Calculated properties

Q: What does a learned potential, Reuss's bound at 300 K, on a structure that the potential relaxed and DFT didn't give for Zr5Bi3P (zirconium bismuth phosphide) (P63/mcm)?
A: The Reuss bulk modulus at 300 K by a learned potential is 106.6 GPa.

Task: estimate the r²SCAN result for Ru3P2 (P-3m1).
Answer: density 8.81 g/cm³, energy above competing phases -38 meV/atom, cohesive energy 5.69 eV/atom and states at Fermi level 0.44 per eV per atom

Task: estimate the r²SCAN+rVV10 result for Lu2Ni2Pb intermetallic (Cmmm).
Answer: formation energy -0.53 eV/atom

Q: What does r²SCAN give for LiGa2 (Imma)?
A: The energy above competing phases is 27 meV/atom and the states at Fermi level is 0.21 per eV per atom.

Q: What does r²SCAN give for Li3PdAl intermetallic (R-3m)?
A: The density is 3.47 g/cm³, the cohesive energy is 2.87 eV/atom and the states at Fermi level is 0.31 per eV per atom.

Q: What does r²SCAN give for Hf3SiO8 (Cm)?
A: The formation energy is -3.57 eV/atom.

Experimentally, NaI (Fm-3m) has a shear modulus of 8.5 GPa (cubic, polycrystal, 293 K) and a Young's modulus of 22 GPa.
Q: What does r²SCAN+rVV10 give for B1 sodium iodide?
A: The shear modulus is 11 GPa and the Young's modulus is 28 GPa.

Q: What does HSE06+D3 give for NaPS2 (P21/m)?
A: The computed band gap is 0.41 eV.

Q: What does GGA-PBEsol give for Li4Zn3Ge (lithium zinc germanide) (P-4m2) (wavelength: 633, thickness: 10)?
A: The yellowness b* is -10, the chroma C* is 10, the share of sunlight that a flat surface absorbs is 40 %, the transmittance of daylight through a film 10 nm thick is 39 %, the width of the hyperbolic range of photon energy is 0.00 eV and the contrast of the reflectance between polarisations at 633 nm is 7 points.

Q: What does r²SCAN+rVV10 give for CsHfIO6 (P312)?
A: The density is 5.37 g/cm³, the energy above competing phases is 91 meV/atom and the cohesive energy is 4.70 eV/atom.

Task: estimate the r²SCAN result for sodium yttrium oxide (P63/mmc).
Answer: computed least direct gap 4.80 eV

Task: estimate the GGA-PBEsol result for Zr2NH (P3m1).
Answer: resistivity at 300 K of a square wire 8 nm wide 40.9 μΩ cm